Simulation summary

According to PBEsol, Bi substituting for Sn in Pd2CuSn (P4/mmm) (1 in 8) has a density of states within about 0.4 eV of the Fermi level of 0.425 states/eV per atom.
At the PBEsol+D3(BJ) level, a neutral Mg antisite on the Au site (Mg_Au) (3-fold site) in MgAuP (P3m1, No. 156) (24-atom cell) shows a density of states within about 0.4 eV of the Fermi level of 0.192 states/eV per atom.
According to MACE-MPA-0 (machine-learned potential), a (100) slab of Np2Pt2In (P4/mbm, No. 127) (7.6 Å film) has a surface energy of 1.33 J/m2.
At the DD-RSH-CAM+SOC level, Sc substituting for Ga in spinel ZnGa2O4 (Fd-3m) (1 in 8) shows a calculated widest gap near the Fermi level of 6.047 eV and a calculated gap between filled and empty levels of 6.047 eV.
According to HSE06, a Bi dopant on a Cu site (Bi_Cu) in delafossite copper(I) aluminate (R-3m, No. 166) (1 in 13) has a substitution energy of 2.35 eV.
At the PBEsol level, a neutral H interstitial in Hf4C3S (R-3m) (32-atom cell, from the pure elements) shows a defect formation energy of 1.17 eV.
At the PBEsol level, RuNiAl (Cmcm, No. 63) shows a volume of 12.5 Å³/atom.
At the BEEF-vdW level, the (100) surface of LaZr2Ir2 (I4/mmm) (9.0 Å film) (remark: doubtful: it includes the strain energy of another functional's geometry) shows a surface energy of 1.60 J/m2.
At the r²SCAN+D3(BJ)-ATM level, a (110) slab of NaTaN2 (I-42d, No. 122) (7.5 Å film) shows an ionization energy of 3.94 eV.
According to r2SCAN, a (10-10) slab of Ba2Ca7 (P-31m, No. 162) (11.9 Å film) has a density of states within about 0.2 eV of the Fermi level of 1.472 states/eV per atom.
At the HSE06 level, the (11-20) surface of PdCo2NiGe2 (P3m1) (4.0 Å film) shows a density of states within about 0.2 eV of the Fermi level of 0.238 states/eV per atom, a spin polarisation near the Fermi level of 11.24 % and a largest spin moment on one atom of 2.005 μB.
At the PBEsol level, a Pd dopant on an Au site (Pd_Au) in Ca2AuAg (Fm-3m, No. 225) (1 in 8) shows a density of states within about 0.4 eV of the Fermi level of 0.601 states/eV per atom.
According to PBEsol, a (110) slab of CrB-type HfAl (Cmcm, No. 63) (6.2 Å film) has a work function of 3.45 eV.
At the PBEsol level, the (110) surface of TaW2Mo (Fm-3m) (4.5 Å film) shows a surface energy of 3.22 J/m2.
According to HSE06, Mg2GeO4 (Pbam) has a lattice constant a of 5.060 Å, a lattice constant b of 9.233 Å, a lattice constant c of 2.897 Å, a density of 4.545 g/cm³, a mean distance to the nearest neighbour of 1.930 Å and a shortest distance between two atoms of 1.878 Å. In experiments on Mg2GeO4 (olivine, Pnma), the density is 4.029 g/cm³ (single crystal, 298 K).
At the r2SCAN level, Nb2FeNiSn2 (I-42d, No. 122) shows an elastic constant C33 of 304.5 GPa, an elastic constant C44 of 70.59 GPa, a Poisson's ratio (Hill average) of 0.286, a longitudinal speed of sound in a polycrystal of 5.674 km/s, a transverse speed of sound in a polycrystal of 3.107 km/s and an elastic Debye temperature of 396.7 K.
At the HSE06 level, a (110) slab of sodium nickelate (P2_1/c, No. 14) (11.7 Å film) shows a surface energy of 1.34 J/m2.
At the PBEsol level, CaLa2RuO6 (P21/c) shows a largest spin moment on one atom of 1.197 μB.
According to r²SCAN50, a Na dopant on a Mg site (Na_Mg) in chalcopyrite magnesium silicon phosphide (1 in 16) has a largest spin moment on one atom of 0.091 μB.
At the HSE06 level, a (110) slab of Pb7S3Se4 (C2/m, No. 12) (8.3 Å film) shows a mean distance to the nearest neighbour of 2.770 Å, a distance between the film's outermost nuclei of 7.705 Å and a shortest distance between two atoms of 2.715 Å.
According to r2SCAN, Ti3Ni (Imm2, No. 44) has a density of states within about 0.4 eV of the Fermi level of 1.091 states/eV per atom.
At the HISS level, a neutral O vacancy in a sheet of CaOCl (24-atom cell) shows an electron affinity of 2.79 eV.
According to PBEsol, Sn2Si3 (Cm, No. 8) has a density of states within about 0.4 eV of the Fermi level of 0.106 states/eV per atom.
According to PBEsol+D3(BJ), a (10-10) slab of bismuth (P6_3/mmc, No. 194) (9.3 Å film) has a calculated band gap of 0.00 eV. When Bi (phase not stated) is measured, the band gap is 0.8 eV (monolayer, planar honeycomb bonded to SiC(0001), topologically nontrivial gap).